Computed values

Q: What does PBEsol give for zinc-blende GaP (F-43m)?
A: The ΔH_f is -0.41 eV atom⁻¹.
Measurements on it find a formation enthalpy of -24.4 kcal/mol (sphalerite, 298 K, dissociation pressure).

Task: estimate the PBEsol result for VMo₂Zr₃N₆ (P3m1).
Answer: ΔH_f -1.08 eV atom⁻¹

Q: What does PET-OMat-S (machine-learned potential) give for rhombohedral CsGeI₃?
A: The ΔH_f is -0.97 eV atom⁻¹.

Q: What does r2SCAN+rVV10 give for Al₄NiPd₂Co (I4mm) (remark: doubtful: it includes the strain energy of another functional's geometry)?
A: The ΔH_f is -0.72 eV atom⁻¹.

Q: What does PBE give for Ga₂NP (P3m1) (ordered P3m1 structure with 12% unlike-atom pairs)?
A: The ΔH_f is -0.21 eV atom⁻¹.

Task: estimate the r²SCAN result for ZnCd₅O₆ (P3̄m1).
Answer: ΔH_f -1.29 eV atom⁻¹

Task: estimate the LDA result for ordered Cd₀.₇₅Zn₀.₂₅S (P3m1).
Answer: ΔH_f -0.72 eV atom⁻¹

Task: estimate the PBE result for CuPt-ordered GaP₀.₅As₀.₅.
Answer: ΔH_f -0.37 eV atom⁻¹

Q: What does PBEsol give for TaGaCu₄O₈ (I4̄m2)?
A: The ΔH_f is -1.25 eV atom⁻¹.

Q: What does PBE give for GaInPSb (P222₁)?
A: The ΔH_f is -0.16 eV atom⁻¹.

Q: What does WC give for LuNbO4 (P21) (remark: doubtful: it includes the strain energy of another functional's geometry)?
A: The ΔH_f is -3.15 eV atom⁻¹.

Q: What does LAK give for ZrTi₅N₆ (P3̄m1) (remark: doubtful: it includes the strain energy of another functional's geometry)?
A: The ΔH_f is -1.79 eV atom⁻¹.

Task: estimate the PET-OMat-S (machine-learned potential) result for Ca3SiS (P3m1).
Answer: ΔH_f -0.80 eV atom⁻¹

Q: What does PBEsol give for Al₄O₅ (Cmcm) (remark: doubtful: it includes the strain energy of another functional's geometry)?
A: The ΔH_f is -2.53 eV atom⁻¹.

Task: estimate the MACE-MPA-0 (machine-learned potential) result for Pb₃SeTe₂ (C2/m) (C2/m-type ordering).
Answer: ΔH_f -0.47 eV atom⁻¹

Q: What does PBE give for YCo4B (P6/mmm) (spins ferromagnetic)?
A: The ΔH_f is -0.30 eV atom⁻¹.

Task: estimate the PW91 result for RuZrN₂ (R3̄m).
Answer: ΔH_f -1.01 eV atom⁻¹

Q: What does LDA give for V4GaTe8 (F-43m) (remark: doubtful: it includes the strain energy of another functional's geometry)?
A: The ΔH_f is -0.23 eV atom⁻¹.

Q: What does rev-vdW-DF2 give for Sb2Se2Te (R3m)?
A: The ΔH_f is -0.22 eV atom⁻¹.

Task: estimate the SevenNet-l3i5 (machine-learned potential) result for ordered Hf₀.₇₅Zr₀.₂₅O₂ (Amm2).
Answer: ΔH_f -3.45 eV atom⁻¹

Q: What does MACE-MPA-0 (machine-learned potential) give for NbZrPbBaO₆ (P4/nmm)?
A: The ΔH_f is -2.72 eV atom⁻¹.

Q: What does PBE give for IrCuAl3 (P3m1)?
A: The ΔH_f is -0.58 eV atom⁻¹.

Task: estimate the PBE result for La2NiAlO6 (P4/mmm) (remark: doubtful: it includes the strain energy of another functional's geometry).
Answer: ΔH_f -2.77 eV atom⁻¹

Q: What does PBE give for davemaoite (CaSiO₃) (Pm3̄m)?
A: The ΔH_f is -2.80 eV atom⁻¹.
In experiments on CaSiO3 (phase not stated), the formation enthalpy is -1630 kJ/mol (298 K).